Crystal  Case  Method  sum of B atomic spin populations [electrons]  sum of H atomic spin populations [electrons]  sum of N atomic spin populations [electrons]
hexagonal BN  N antisite on the B site adjacent to an interstitial H atom, at the measured lattice, charge -2, spin 1/2, about C1 symmetry  PBEsol on HSE06 geometries  0.07  0.02  0.90